DFT results

Q: What does PBEsol give for the (11$\bar{2}$0) surface of TlAlPAs (P3m1) (10.3 Å film)?
A: The surface energy is 0.43 J/m2.

Task: estimate the PET-MAD-S 1.6 (machine-learned potential) result for the (11$\bar{2}$0) surface of thallium (P6$_3$/mmc) (6.9 Å film).
Answer: surface energy 0.38 J/m2
Experiment gives Tl (phase not stated) a mean surface energy of 0.56 J/m² (553 K).

Task: estimate the LDA result for the (100) surface of Zr$_4$AgCu (C2/m) (5.7 Å film) (remark: doubtful: it includes the strain energy of another functional's geometry).
Answer: surface energy 2.42 J/m2

Q: What does PBE give for the (110) surface of CaAl$_2$C$_2$ (P2/m) (5.0 Å film)?
A: The surface energy is 0.36 J/m2.

Q: What does rSCAN give for the (001) surface of B20 cobalt monosilicide (P2$_1$3) (4.4 Å film) (remark: doubtful: it includes the strain energy of another functional's geometry)?
A: The surface energy is 2.00 J/m2.

Q: What does PET-OMAD-S (machine-learned potential) give for the (010) surface of HfTiSi$_4$ (Amm2) (5.4 Å film)?
A: The surface energy is 2.10 J/m2.

Q: What does SevenNet-0 (machine-learned potential) give for the (100) surface of Sc$_3$Ga$_2$N$_5$ (C2/m) (10.4 Å film)?
A: The surface energy is 1.30 J/m2.

Task: estimate the RPBE result for the (010) surface of CoFe (Cmmm) (16.0 Å film) (remark: doubtful: it includes the strain energy of another functional's geometry).
Answer: surface energy 2.24 J/m2

Task: estimate the PBEsol result for the (11$\bar{2}$0) surface of MgSnCS (R3m) (5.7 Å film).
Answer: surface energy -0.20 J/m2

Q: What does PW91 give for the (010) surface of CaZrCo4Si4 (C2/m) (7.6 Å film) (remark: doubtful: it includes the strain energy of another functional's geometry)?
A: The surface energy is 2.19 J/m2.

Q: What does SevenNet-l3i5 (machine-learned potential) give for the (100) surface of KNa$_2$AsO$_4$ (I$\bar{4}$2m) (11.5 Å film)?
A: The surface energy is 0.46 J/m2.

Q: What does r²SCAN give for the (100) surface of Y2AlSi2 (Immm) (12.2 Å film)?
A: The surface energy is 1.49 J/m2.